Sr4SnP [No. 123]
functional: PBEsol
heat of formation: -0.72 eV per atom

Cs2HfCl4Br2 [C2/m], (001) surface, 12.2 Å film
functional: PBEsol
surface energy: 0.04 J m⁻²